DFT results

We ran r2SCAN with HSE06 band edges on the interface between IrSi and Si(111), with Ti segregated at the interface (remark: this method failed its lab check) and found that its n-SBH is 0.73 eV and its p-SBH is 0.39 eV.
We ran r2SCAN with HSE06 band edges on the interface between TiRe and InAlAs2(001) (remark: this method failed its lab check) and found that its n-SBH is 0.52 eV and its p-SBH is 0.84 eV.
We ran r2SCAN with hybrid band edges on amorphous Ta0.8Hf0.2O2.4 on Si (remark: a learned potential made the glass; this method failed its lab check) and found that its conduction-edge offset (insulator minus the semiconductor) is 0.669 eV and its valence-edge offset (barrier for holes from the semiconductor into the insulator) is 3.971 eV.
When Pd(111) on InTaO4(010) (wolframite structure) is calculated with r2SCAN+rVV10 with HSE06 band edges, the n-SBH is 2.39 eV.
We ran r2SCAN with HSE06 band edges on the interface between HfSi2 and Si(001), with B segregated at the interface (remark: this method failed its lab check) and found that its n-SBH is 0.43 eV and its p-SBH is 0.69 eV.
When the interface between RhSi and InGaAs2(001) is calculated with r2SCAN with HSE06 band edges (remark: this method failed a lab check: a barrier's change between two contacts on one III–V crystal; this method failed a lab check: a barrier's change between two nitrides or other such compounds on Si or Ge), the n-SBH is -0.12 eV and the p-SBH is 0.64 eV.
When the Cd(0001)/zircon-type ZrSiO4(100) interface is calculated with r2SCAN+rVV10 with HSE06 band edges, the n-SBH is 1.34 eV.
When the Pd(111)/zircon-type ScPO4(100) interface is calculated with r2SCAN+rVV10 with HSE06 band edges, the n-SBH is 2.67 eV.
When monolayer MoSi2N4 on Pd(111) is calculated with r2SCAN+rVV10 with HSE06 band edges (remark: this method failed a lab check: a barrier's change between two contacts, against spectra), the n-SBH is 0.711 eV and the p-SBH is 1.666 eV.
We ran r2SCAN with hybrid band edges on amorphous Pr0.6Al0.4O1.5 on Si (remark: a learned potential made the glass; this method failed its lab check; 4f levels left out) and found that its conduction-edge offset (insulator minus the semiconductor) is 1.783 eV and its valence-edge offset (barrier for holes from the semiconductor into the insulator) is 2.85 eV.
When I4/mmm HfH2(101) on I-4 ZnIn2Se4(001) is calculated with r2SCAN+rVV10 with HSE06 band edges (remark: this method failed a lab check: a barrier's change between two metals on one substrate), the n-SBH is 0.40 eV and the p-SBH is 1.42 eV.
We ran r2SCAN with HSE06 band edges on the interface between Ti3Au and c-BN(001) (remark: this method failed its lab check) and found that its n-SBH is 3.14 eV and its p-SBH is 2.64 eV.
When the interface between TiCr2 and Si(111) is calculated with r2SCAN with HSE06 band edges (remark: this method failed its lab check), the n-SBH is 0.29 eV and the p-SBH is 0.83 eV.
When PdIn on InAlP2(110) is calculated with r2SCAN with HSE06 band edges (remark: this method failed a lab check: a barrier's change between two contacts on one III–V crystal; this method failed a lab check: a barrier's change between two nitrides or other such compounds on Si or Ge), the n-SBH is 1.24 eV and the p-SBH is 0.99 eV.
We ran r2SCAN with HSE06 band edges on the interface between V2B3 and O-terminated diamond(110) (remark: this method failed its lab check) and found that its n-SBH is 3.34 eV and its p-SBH is 1.96 eV.
We ran r2SCAN with HSE06 band edges on CrP2 on InGaP2(110) (remark: this method failed its lab check) and found that its n-SBH is 0.78 eV and its p-SBH is 0.96 eV.
We ran r2SCAN+rVV10 with HSE06 band edges on a tetragonal TiAl(101)/orthorhombic ScAlO3(100) Schottky contact (remark: this method failed a lab check: a barrier's change between two metals on one substrate) and found that its n-SBH is 1.96 eV and its p-SBH is 4.58 eV.
We ran r2SCAN+rVV10 with HSE06 band edges on a face-centered cubic Th(100)/orthorhombic SiS2(010) Schottky contact (remark: this method failed a lab check: a barrier's change between two metals on one substrate) and found that its n-SBH is 1.63 eV and its p-SBH is 2.25 eV.
When La5Si3 on Si(001), with segregated Se is calculated with r2SCAN with HSE06 band edges (remark: this method failed its lab check), the n-SBH is 0.36 eV and the p-SBH is 0.76 eV.
We ran r2SCAN with HSE06 band edges on TiSi on GaN(10-10) (remark: this method failed its lab check) and found that its n-SBH is 0.41 eV and its p-SBH is 2.74 eV.
When sulfur replacing silicon at the interface between WSi2(110) and Si(001) (1.12×10¹⁴ atoms/cm²) is calculated with HSE06 hybrid DFT (remark: an idealized interface; the same calculation in r2SCAN failed its lab check), the electron Schottky barrier height is 1.01 eV and the p-type Schottky barrier height is 0.14 eV.
We ran r2SCAN+rVV10 with HSE06 band edges on Bi(0001) on GaN(10−10) (wurtzite structure) and found that its n-SBH is 1.38 eV.
When the interface between WSi2 and Si(001), with Ag segregated at the interface is calculated with r2SCAN with HSE06 band edges (remark: this method failed its lab check), the n-SBH is 0.46 eV and the p-SBH is 0.66 eV.
When the interface between Y2In and SiGe(110) is calculated with r2SCAN with HSE06 band edges (remark: this method failed its lab check), the n-SBH is 0.61 eV and the p-SBH is 0.43 eV.